First-principles data

## Nd2(CN2)S2 (C2/m)
r2SCAN results
formation energy per atom: -1.62 eV/atom

## NiV2O6 (P42/mnm)
r2SCAN+U results
energy above the convex hull: 95 meV/atom
mass density: 4.83 g/cm³

## Ca3Au3Si (C2/m)
r2SCAN results
Au 5d orbital occupancy per atom: 9.8
mean energy of the filled gold 5d states measured from the Fermi level: -4.95 eV
Si 3p orbital occupancy per atom: 3.6
mean energy of the filled silicon 3p states measured from the Fermi level: -2.94 eV

## Sc$_{2}$RhIrAl$_{4}$ (#38)
r2SCAN results
calculated bandgap energy: 0.00 eV

## YCuS2 (Pnma)
r2SCAN with spin–orbit coupling results
SOC-induced valence-band spin splitting: 0.00 meV
valence-band spin-splitting strength α$_{v}$: 0.00 eV Å
spin splitting Δ$_{CB}$: 0.00 meV
k-linear conduction-band spin-splitting coefficient: 0.00 eV Å

## Mo$_{3}$CoPtN (#198)
r2SCAN results
formation energy per atom: -0.33 eV/atom

## CuGa$_{3}$ (#123)
r2SCAN results
CIELAB lightness: 95
a* (CIELAB colour): 0.00
b* coordinate in CIELAB colour space: -1
C*$_{ab}$: 1

## KHgScCl6 (P-31c)
r2SCAN+rVV10 results
formation energy per atom: -1.90 eV/atom

## ZnN$_{4}$H$_{8}$Te (#4)
r2SCAN+rVV10 shifted to the HSE06 gap results
direct absorption edge (α = 1 μm⁻¹): 4.27 eV
calculated optical absorption onset relative to E$_{g}$: 0.20 eV
direct absorption edge (α = 10 μm⁻¹): 4.56 eV
589 nm absorption coefficient due to k-conserving transitions: 0.00 per μm
limiting efficiency of a 0.5-micrometre-thick solar cell based on the direct absorption spectrum: 0.0 %

## La$_{2}$Pt$_{4}$AuGe$_{3}$ (#115)
r2SCAN results
average Bader charge of La: 1.71 e
average Bader charge of Pt: -0.97 e
average Bader charge of Au: -0.44 e
average Bader charge of Ge: 0.30 e

## GaNpCl4 (R-3m)
r2SCAN+rVV10 results
m$_{h}$ (∥ ab): 3.5 mₑ
c-axis hole effective mass: 9.1 mₑ

## AgPdCl$_{2}$F$_{4}$ (#2)
HSE06 results
size of the largest magnetic moment inside any silver atomic sphere: 0.49 μ_B
size of the largest magnetic moment inside any chlorine atomic sphere: 0.14 μ_B

## Ni$_{3}$In$_{4}$ (#12)
r2SCAN results
incompressibility: 89 GPa

## Sc$_{2}$Pd$_{9}$Te (#123)
r2SCAN results
plasma energy ħω_p: 2.96 eV
root mean square (RMS) electron velocity on the Fermi surface: 3.19 ×10⁵ m/s
resistivity–mean free path product (ρλ): 20.6 ×10⁻¹⁶ Ω m²
lowest plasma frequency ω$_{p}$: 1.99 eV
ω$_{p}$,max: 3.35 eV
product of resistivity and electron mean free path along the most favourable axis: 17.0 ×10⁻¹⁶ Ω m²

## ScNb$_{3}$C$_{4}$ (#65)
r2SCAN results
remark: metallic, and in good metals electrons carry most of the heat
K/G: 1.35
longitudinal speed of sound: 9.02 km/s
transverse elastic wave velocity v$_{t}$: 5.51 km/s
average sound speed v$_{avg}$: 6.08 km/s
Debye characteristic temperature: 804 K
minimum lattice thermal conductivity: 2.2 W/(m K)

## RbTl$_{2}$TaSe$_{4}$ (#121)
r2SCAN+rVV10 results
Se 4p orbital occupancy per atom: 4.6
normalized first moment of the occupied Se 4p projected density of states about the VBM: -1.59 eV

## ordered SrSe$_{0.2}$S$_{0.8}$ (#12)
r2SCAN+rVV10 results
K/G: 1.51
longitudinal speed of sound: 5.07 km/s
transverse elastic wave velocity v$_{t}$: 3.01 km/s
average sound speed v$_{avg}$: 3.33 km/s
Debye characteristic temperature: 328 K
minimum lattice thermal conductivity: 0.67 W/(m K)

## Au$_{2}$NiAl (#123)
r2SCAN results
V$_{zz}$ at the Ni nucleus: -1.80 ×10²¹ V/m²
Ni quadrupolar asymmetry parameter η$_{Q}$: 0.00
abs(C$_{Q}$) for Ni: 7.06 MHz
max. NQR freq. (Ni): 3.53 MHz
V$_{zz}$ at the Al nucleus: 0.67 ×10²¹ V/m²
Al quadrupolar asymmetry parameter η$_{Q}$: 0.00

## CsKSnF6 (P312)
r2SCAN results
Sn–F nearest-neighbor distance: 1.98 Å
K–F nearest-neighbor distance: 2.63 Å
Cs–F nearest-neighbor distance: 3.03 Å

## Au$_{6}$InSb (#123)
r2SCAN results
formation energy per atom: 0.00 eV/atom

## KBe$_{2}$PuCl$_{8}$ (#148)
r2SCAN+rVV10 results
energy above the convex hull: 53 meV/atom
E$_{coh}$ per atom: 3.95 eV/atom
mass density: 3.34 g/cm³
SOC-corrected formation energy: -2.030 eV/atom

## MgPd$_{5}$In$_{2}$ (#139)
r2SCAN results
Pd–In nearest-neighbor distance: 2.73 Å
Mg–Pd nearest-neighbor distance: 2.77 Å
shortest Pd–Pd distance: 2.77 Å

## SrPt$_{2}$Au$_{10}$ (#69)
r2SCAN results
bare Drude plasma energy: 4.62 eV
minimum unscreened ħω_p over polarizations: 3.92 eV
quasi-static Q$_{LSPR}$ (−ε$_{1}$/ε$_{2}$) at 633 nm: 0.33
solar absorptance of an opaque sample: 38 %
daylight transmittance of a 10 nm film: 28 %
hyperbolic spectral bandwidth Δ(ħω): 0.00 eV

## YFe2Co2 (I4/mmm)
r2SCAN results
atomic volume: 15.1 Å^3/atom

## Ba$_{3}$Zn$_{2}$In$_{3}$ (#12)
r2SCAN results
Ba 5d partial density of states at the Fermi level per eV per Ba atom: 0.56
Zn 3d partial density of states at the Fermi level per eV per Zn atom: 0.007
In 5s partial density of states at the Fermi level per eV per In atom: 0.032
In 5p partial density of states at the Fermi level per eV per In atom: 0.58

## HfTa5 (Cmmm)
r2SCAN results
C$_{abs}$/V of a small sphere in water (400–700 nm): 21 μm²/μm³
C$_{abs}$/V of a small sphere in water (700–1350 nm): 3.2 μm²/μm³

## TiMnFeSn (#216)
r2SCAN results
Fermi-level density of states g(E$_{F}$) in the presence of SOC: 0.44 per eV per atom

## Ac$_{2}$Zn$_{6}$Si$_{3}$ (#189)
r2SCAN results
solar absorptance of an opaque sample: 42 %
daylight transmittance of a 10 nm film: 13 %
hyperbolic spectral bandwidth Δ(ħω): 0.00 eV
mean imaginary part of the interband dielectric function from 800 to 2500 nm: 28

## Y4C2Sb (Cmcm)
r2SCAN results
mean energy of the filled antimony 5p states measured from the Fermi level: -2.75 eV

## AlNbBr8 (Cmcm)
r2SCAN+rVV10 results
mass density: 3.99 g/cm³

## vergasovaite (Cu$_{3}$MoO$_{5}$(SO$_{4}$))
r2SCAN+U results
formation energy per atom: -1.36 eV/atom

## Sr$_{2}$MnRh$_{3}$As$_{4}$ (#115)
r2SCAN results
largest sphere-integrated spin magnetic moment: 3.87 μ_B